DFT results

ordered AlSe$_{0.625}$S$_{0.375}$ [P3m1, trigonal] by PBE+D3(BJ) → formation energy -0.75 eV/atom
NaAgCl$_{2}$ [R-3m, rhombohedral] by PET-OMat-S (machine-learned potential) → shear modulus (Hill average) 8.47 GPa, Young's modulus (Hill average) 23.33 GPa, elastic constant C11 46.57 GPa, elastic constant C12 26.75 GPa, elastic constant C13 24.51 GPa, elastic constant C33 42.63 GPa